At the r2SCAN+rVV10 level, a gain peak (mostly the O-H stretch of weakly hydrogen-bonded OH bonded to Si; the higher in wavenumber of 2 such) in the infrared difference spectrum (after less before, reacting groups only, field normal to the surface, 20 cm-1 line width) of the step La-O-H* + HfCl4 → La-O-HfCl3* + HCl (earlier: LaCp3 binds at O-H and loses Cp as CpH, then H2O replaces the grafted group's Cp with OH, releasing CpH (twice)) on α-cristobalite SiO2(101) with 4.9 single silanols per nm² (1.6 nm² cell) (remark: such values missed their lab check in r2SCAN+rVV10; other bonds also changed, which the equation doesn't show; the product may have lower forms) shows a harmonic normal-mode frequency of 3727 cm^-1. At the rev-vdW-DF2 level, the band of the symmetric C-H stretch of CH3 bonded to C (one mode per cell) at the reacting site after the step Si-H* + Ru(EtCp)(dmpd) → Si-Ru(EtCp)* + Hdmpd (dmpd = 2,4-dimethylpentadienyl) on Si(100)-(2×1), with one H on each dimer atom (1.2 nm² cell) (remark: the product may have lower forms) shows a harmonic normal-mode frequency of 2934 cm^-1.